Simulation summary

At the transition-state theory on optB88-vdW//r²SCAN+rVV10 level, the reaction [C5H14NSi]* + AlCl3 → Cl* + [C5H14NSi]AlCl2* at a full inhibitor layer of (dimethylamino)trimethylsilane (bound by SiMe3(NMe2) → SiC5H14N* + ½ H2; 2.0 per nm²) on pristine W(110) (1.48 nm² surface unit cell, gas-phase pressure of 10 Pa) (remark: not checked against measurements; a higher saddle may lie on the way; from a constrained structure, not a true saddle; with estimated vibrations) shows a log10 of the rate constant from the adsorbed state in s⁻¹ at 250 °C of -6.3.
At the transition-state theory on optB88-vdW//r²SCAN+rVV10 level, the reaction O-H* + Ru(acac)2(CO)2 → O-Ru(acac)(CO)2* + Hacac (Ru(acac)2(CO)2 = bis(acetylacetonato)dicarbonylruthenium) on methyl-terminated amorphous SiO₂ with residual OH (2.8 Si-CH₃ and 1.4 OH per nm²), a model of SiOCH (1.45 nm² surface unit cell, gas-phase pressure of 10 Pa) (remark: r2SCAN+rVV10 missed its lab check on sticking probabilities; one patch of a glass that a learned potential made; the slab may have a lower form) shows a log10 of the rate constant from the adsorbed state in s⁻¹ at 250 °C of 1.1.
According to transition-state theory on HSE06-D3(BJ)//r²SCAN+rVV10, the reaction Ru(PhEt)(Et-chd) → Ru(PhEt)* + Et-chd (Ru(PhEt)(Et-chd) = (1-ethyl-1,4-cyclohexadiene)(ethylbenzene)ruthenium) at a full inhibitor layer of acetylacetone (enol) (bound by Hacac + NH2* → C5H7O2* + NH3; 3.4 per nm²) on amorphous Si₃N₄ with 4.3 NH₂ and 4.3 NH per 100 Å² of surface (1.16 nm² surface unit cell, gas-phase pressure of 10 Pa) (remark: not checked against measurements; crowded by its periodic images; from a constrained structure, not a true saddle; its edge-sharing tetrahedra may be unusually reactive; one patch of a glass that a learned potential made; the slab has a lower form; with estimated vibrations) has a log10 of the rate constant from the adsorbed state in s⁻¹ at 250 °C of -39.0.
At the transition-state theory on rev-vdW-DF2//r²SCAN+rVV10 level, the reaction imidazole → N2C3H3* + H* (by N-H scission) on amorphous HfO2 with 6.7 OH per nm² (1.19 nm² cell, gas at 10 Pa) (remark: this method missed its lab check on sticking probabilities; one patch of a glass that a learned potential made; with estimated vibrations) shows a log10 of the rate constant from the adsorbed state in s⁻¹ at 250 °C of 7.1.